NaGaGeO4 (I-4, #82)
functional: DD-RSH-CAM
calculated E_g (direct): 7.554 eV

Hf2TiS4Se2 (Cm, #8), (001) in-plane biaxial strain of +1%, no out-of-plane cell relaxation
functional: r2SCAN+D3(BJ)
calculated E_g (direct): 0.643 eV

PbCd3SeTe3 (Pmm2, #25), (001)-plane biaxial strain: +1%
functional: r2SCAN meta-GGA
calculated E_g (direct): 1.843 eV

Ga2In2B2AsSb5 (Pmm2)
functional: HSE06 hybrid DFT
calculated E_g (direct): 0.412 eV

NbVRu3Pb2 (R3m, #160)
functional: HSE06 hybrid DFT
calculated E_g (direct): 1.043 eV

Cs5AuAs2 (R-3m, #166)
functional: HSE06 hybrid DFT
calculated E_g (direct): 1.774 eV
hole conductivity effective mass (directional harmonic mean): 0.773 m₀

AgAlSiTe4 (I-4, #82), +0.8% axial strain in the [001] direction
functional: B1WC
calculated E_g (direct): 2.497 eV
E(ε) − E(0): 0.185 meV/atom
uniaxial stress (tension positive): 0.278 GPa

MgGa2SiO6 (P-6m2)
functional: DFT (PBEsol)
calculated E_g (direct): 1.093 eV

PbTe (P6_3/mmc, #194), +2% axial strain in the [0001] direction
functional: TASK
calculated E_g (direct): 1.220 eV
experiment: unstrained PbTe (rocksalt, Fm-3m): smallest direct gap 0.32 eV (300 K)

Fe3AlInSi3 (P-1, #2), (001)-plane biaxial strain: +2%
functional: evGW0@r2SCAN
remark: doubtful
calculated E_g (direct): 0.803 eV

AuH4WNTe4 (I-4)
functional: SCAN+rVV10
calculated E_g (direct): 0.932 eV

C6H8Cl2N2Ni (P2/c, #13), at 6 gigapascals
functional: HSE06 hybrid DFT
calculated E_g (direct): 3.603 eV

ZrSe3 (Cmcm, #63), at 1 gigapascals
functional: r2SCAN+D3(BJ)
calculated E_g (direct): 0.745 eV

NaLiCa2Cl6 (R3, #146)
functional: HSE06 hybrid DFT
calculated E_g (direct): 7.030 eV

VNO2Cl6 (Cmmm, #65)
functional: LDA+U
calculated E_g (direct): 0.398 eV

C13H10N4S5 (C2, #5)
functional: DD-RSH-CAM
calculated E_g (direct): 1.506 eV